{"compound": "chd adsorbed on Ru(0001) precovered with 1.3 hfac per nm²", "system": "1.59 nm² cell, chd: 1,3-cyclohexadiene, hfac: hexafluoroacetylacetonate", "method": "optB88-vdW//rev-vdW-DF2", "remark": "the same calculation in rev-vdW-DF2 missed its lab check on clean surfaces", "adsorbate binding energy (negative = attractive) [eV]": -2.62}
{"compound": "adsorbed N₂H₄ on Mo(321) with preadsorbed C₆H₆ at 1.2 per nm²", "system": "supercell area of 1.67 nm²", "method": "r2SCAN+rVV10//rev-vdW-DF2", "remark": "the same calculation in rev-vdW-DF2 missed its lab check on clean surfaces", "adsorbate binding energy (negative = attractive) [eV]": -1.88}
{"compound": "O2 adsorbed on bare GaSb(110)", "system": "coverage 0.63 per nm², intact", "method": "r2SCAN+rVV10", "remark": "this method missed its lab check; a bond of the surface opens", "electronic adsorption energy ΔE_ads, exothermic negative [eV]": -1.45}
{"compound": "CH₃C(CH₂)CH₃ adsorbate on a tetragonal WSi₂(112) slab with Si termination and a pre-existing N adlayer of 7.2 atoms nm⁻²", "system": "supercell area of 1.24 nm²", "method": "RPBE//rev-vdW-DF2", "remark": "the same calculation in rev-vdW-DF2 missed its lab check on clean surfaces; the surface itself rearranges", "adsorbate binding energy (negative = attractive) [eV]": -0.17, "ΔΔE_ads vs. clean surface (positive = weaker binding) [eV]": 0.12}
{"compound": "adsorbed SiFI₃ on Si-terminated Mo₅Si₃(110)", "method": "RPBE//rev-vdW-DF2", "remark": "the same calculation in rev-vdW-DF2 missed its lab check", "adsorbate binding energy (negative = attractive) [eV]": 0.42, "formation energy referenced to gas-phase HF, SiH₄, HI and H₂ [eV]": -2.39}
{"compound": "adsorbed AlClI₂ on Al-terminated Ni₂Al₃(10-11)", "method": "rev-vdW-DF2", "remark": "this method missed its lab check", "adsorbate binding energy (negative = attractive) [eV]": -2.85, "formation energy w.r.t. Al(s) + HCl(g) + HI(g) + H₂(g) [eV]": -5.65}
{"compound": "HfI₄ adsorbate on the Si termination of HfSi(210) (axis convention b < c < a)", "method": "optB88-vdW//rev-vdW-DF2", "remark": "the same calculation in rev-vdW-DF2 missed its lab check", "adsorbate binding energy (negative = attractive) [eV]": -3.40, "energy of formation from Hf(s), HI(g) and H₂(g) [eV]": -8.63}
{"compound": "SiMe2(NMe2)2 adsorbed on fluorinated bixbyite Y2O3(111), with 3.1 bridging F per nm²", "system": "0.52 intact molecules per nm²", "method": "rev-vdW-DF2//r2SCAN+rVV10", "remark": "not checked against measurements", "electronic adsorption energy ΔE_ads, exothermic negative [eV]": -1.07}